Simulation summary

When Sr2CuSO2 [Immm] is calculated with vdW-DF-C09 (remark: doubtful: the cell and its end members may not have kept one structure), the Sr2CuO3–Sr2CuS3 mixing energy (Immm endmembers as reference) is 247.9 meV per atom.